{"compound": "MgNbCo2", "space_group": "P4/mmm", "method": "PBEsol", "formation energy from the elements [eV atom⁻¹]": -0.06}
{"compound": "RbZnSbI6", "space_group": "P312", "method": "r2SCAN", "formation energy from the elements [eV atom⁻¹]": -0.88}
{"compound": "TaIrNi", "space_group": "Imm2", "method": "r2SCAN+rVV10", "remark": "doubtful: it includes the strain energy of another functional's geometry", "formation energy from the elements [eV atom⁻¹]": -0.46}
{"compound": "Na2YScSeS3", "space_group": "Pm", "method": "r2SCAN", "formation energy from the elements [eV atom⁻¹]": -2.05}